wolfram (W) (Im-3m), Re substituting for W at the unstable stacking fault for 1/2[11-1] slip on (112) / DFT (r2SCAN) (remark: not checked against measurements) / ΔE_seg (site adjacent to the fault plane, nearest position, negative = segregation favored): -0.339 eV
carbon (C) (Fd-3m), Ga_C at the (111) CTB, charge state -1 / DFT (r2SCAN) (remark: not checked against measurements) / ΔE_seg (site adjacent to the fault plane, nearest position, negative = segregation favored): -0.350 eV
B in place of one Ti atom in the top plane of the Si/Ti-terminated C54-TiSi2(131) surface, axis convention a < b < c, B relaxes away from the substitutional site / RPBE on rescaled rev-vdW-DF2 geometries (remark: the same calculation in rev-vdW-DF2 missed its lab check on pure metals; metastable, as the impurity lies lower away from the site; reference state: metastable, as the impurity lies lower away from the site) / segregation energy E_seg with respect to the same type of site at a depth of 4.6 Å (negative if this site is favoured): -2.03 eV
ZnO (P63mc), S on O's site at the inversion domain boundary of the type IDB* on (10-10), charge 0 / PBEsol on r²SCAN geometries (remark: not checked against measurements) / ΔE_seg (site adjacent to the fault plane, nearest position, negative = segregation favored): 0.060 eV / E_seg at the most stable site near the fault, negative for binding: -0.006 eV
indium(III) arsenide (InAs) (F-43m), Sc_In at the (111) CTB, ortho-twin, in the 0 charge state / PBEsol on r²SCAN geometries (remark: not checked against measurements) / ΔE_seg (site adjacent to the fault plane, nearest position, negative = segregation favored): -0.050 eV
ruthenium metal (Ru) (Fm-3m), vanadium replacing ruthenium at the intrinsic stacking fault on the (111) plane / PBEsol on r²SCAN geometries (remark: not checked against measurements) / ΔE_seg (site adjacent to the fault plane, nearest position, negative = segregation favored): -0.048 eV
Ti (P63/mmc), S on Ti's site at the I2 stacking fault on (0001) / DFT (r2SCAN) (remark: not checked against measurements; the reference site may not be converged; a lower structure may be missing; this method probably overstates the magnetism) / ΔE_seg (site adjacent to the fault plane, nearest position, negative = segregation favored): -0.298 eV
copper (Cu) (Fm-3m), Cu-site Se at the (111) ESF / DFT (r2SCAN) (remark: not checked against measurements) / ΔE_seg (site adjacent to the fault plane, nearest position, negative = segregation favored): -0.161 eV